Computed values

A neutral V vacancy (8-fold site) in V6Mo5Ir (Immm) (24-atom cell, from the pure elements) was studied in hybrid DFT (HSE06) (remark: doubtful: it includes the strain energy of another functional's geometry), where its defect formation enthalpy ΔHf equals 4.34 eV. A neutral Sn-on-Cu antisite (next to 8 Pd and 4 Sn) in Pd4Cu3Sn2 (C2/m) (36-atom cell, from the pure elements) was studied in r2SCAN+D3(BJ)-ATM, where its defect formation enthalpy ΔHf equals 0.74 eV.